Calculated properties

| Formula | Space group | Case | Theory | Result |
|---|---|---|---|---|
| hexagonal Zr2Pt2GaAl | No. 187 | applied [1-100]–[0001] shear of +4.5% | r²SCAN | N(E) within ~0.2 eV of E_F 0.576 states/eV per atom; E_strain 5.607 meV/atom; τ 2.239 GPa |
| monoclinic Sr2ZrSnO6 | No. 12 | same cell size and shape as Sr2ZrTiO6 | r²SCAN | shear modulus (VRH average) 75.68 GPa; E_VRH 202.0 GPa; Poisson's ratio (Hill) 0.334; polycrystalline longitudinal sound velocity 7.011 km s⁻¹; isotropic aggregate V_S 3.497 km s⁻¹ |
| cubic Ir7Ni | No. 225 | [110] axis strained uniaxially by +3% | PBEsol+DMFT | long-time d-shell moment in the paramagnet (maximum over sites) 0.329 Bohr magnetons; instantaneous d-shell moment (maximum over sites) 1.040 Bohr magnetons; quasiparticle mass enhancement 1/Z 1.194 |
| orthorhombic V2TiMoS8 | No. 25 | - | PBEsol+DMFT | calculated energy gap 0.0 eV |
| orthorhombic C2H6IP | No. 61 | - | PET-OMAD-S+D3(BJ) (machine-learned potential) | lowest zone-center optical phonon frequency (negative if imaginary) -51.10 cm-1 |
| C8H9NOSe | P-1 | at 1.5 GPa | HSE06+D3(BJ) | calculated energy gap 4.1 eV |
| rhombohedral potassium niobate | - | (11-20) in-plane biaxial strain of -3% | SCAN+rVV10 | E_strain 22.16 meV/atom; mean in-plane stress σ_∥ (positive = tensile) -10.07 GPa |
| orthorhombic Cd4Co | No. 72 | - | HSE06 | calculated energy gap 0.0 eV |